DFT results

[r2SCAN meta-GGA] dimanganese phosphide (P4/nmm) (remark: not the ground state; doubtful): energy of formation = -0.51 eV/atom
[PET-OMAD-S (machine-learned potential)] Cd3HgS2Te2 (R3m): volume = 29.3 Å³/atom
[DFT (PBEsol)] SrCdO2 (P3_121), on the lattice of SrZnO2: lowest optical phonon at the zone centre (negative if imaginary) = -76.36 cm⁻¹, mean electronic relative permittivity = 4.668, long-wavelength refractive index (mean over directions) = 2.160, birefringence (extraordinary less ordinary index) = -0.002
[HSE06 hybrid DFT] Al3AsSb2 (P63mc): theoretical band gap = 0.99 eV
[DFT (PBEsol)] Na2SrOsO6 (Fm-3m): energy of formation = -1.59 eV/atom
[r2SCAN+D3(BJ)] aluminum sulfide (P3m1), on the lattice of Al2Se3: mean distance to the nearest neighbour = 2.309 Å, mean distance from the S site to its first shell of neighbours = 2.347 Å
[r2SCAN meta-GGA] Fr2Cu2TiTe4 (C222): static permittivity = 9.2
[DFT (PBEsol)] CaC2N2Se2 (C2/c), +3.6% uniaxial strain along [010], other dimensions held: energy relative to the unstrained cell = 3.965 meV/atom, uniaxial stress, positive in tension = 1.841 GPa
[HSE06 hybrid DFT] In5Ga2N3As4 (R3m) (remark: doubtful: it includes the strain energy of another functional's geometry): energy of formation = 0.07 eV/atom
[HSE06 hybrid DFT] BaCdBiBr (R-3m): volume = 36.4 Å³/atom
[WC] RuSn2 (I4/mcm), -1% biaxial strain in the (110) plane: density of states within about 0.2 eV of the Fermi level = 0.670 states/eV per atom
[PBEsol+DMFT] CoNiCu (Imm2): largest lasting moment of a d shell in the paramagnet = 1.253 μB, largest instantaneous moment of a d shell = 1.719 μB, mass enhancement of the quasiparticles = 2.987